Ra2PrInTe5 (Cmc2_1) (carriers: both) was studied in HSE06 (remark: without spin-orbit coupling), where its HSE06 conduction-band effective mass in the light-mass direction equals 0.15 m₀, its effective mass m* of electrons along the axis of largest mass from the HSE06 hybrid functional equals 0.86 m₀, its electron density-of-states effective mass (HSE06) equals 0.28 m₀, its assured HSE06 electron DOS effective mass equals 0.28 m₀, its HSE06 conduction-band complexity factor equals 1.2 and its assured electron complexity factor (HSE06) equals 1.2. Ag2HgSnTe2Se2 (C2) (carriers: electrons) was studied in HSE06, where its HSE06 conduction-band effective mass in the light-mass direction equals 0.07 m₀, its effective mass m* of electrons along the axis of largest mass from the HSE06 hybrid functional equals 0.09 m₀, its assured HSE06 electron DOS effective mass equals 0.06 m₀, its HSE06 conduction-band complexity factor equals 0.7, its assured electron complexity factor (HSE06) equals 0.7 and its HSE06 minimum direct CB1–CB2 splitting near the CBM equals 2.02 eV. Within HSE06, LaCdAsO (P4/nmm) (carriers: electrons) is found to have a HSE06 conduction-band effective mass in the light-mass direction of 0.44 m₀, an effective mass m* of electrons along the axis of largest mass from the HSE06 hybrid functional of 0.51 m₀, an assured HSE06 electron DOS effective mass of 0.26 m₀, a HSE06 conduction-band complexity factor of 1, an assured electron complexity factor (HSE06) of 0.9 and a HSE06 minimum direct CB1–CB2 splitting near the CBM of 0.06 eV. Be2Ge2Sb3P (C2) (carriers: both) was studied in HSE06, where its HSE06 conduction-band effective mass in the light-mass direction equals 0.23 m₀, its effective mass m* of electrons along the axis of largest mass from the HSE06 hybrid functional equals 0.73 m₀, its assured HSE06 electron DOS effective mass equals 0.34 m₀, its HSE06 conduction-band complexity factor equals 1, its assured electron complexity factor (HSE06) equals 1 and its HSE06 minimum direct CB1–CB2 splitting near the CBM equals 0.05 eV.